DFT results

compound	space group	case	functional	total energy per atom referenced to zero strain [meV/atom]	mean in-plane stress (negative in compression) [GPa]
gray Se	-	(10$\bar{1}$0) biaxial strain, ε = -0.75%	rVV10	0.519	-0.414
W4S3Se5	P3m1	+1.2% biaxial strain in the (0001) plane	PET-OMAD-S+D3(BJ) (machine-learned potential)	4.515	3.291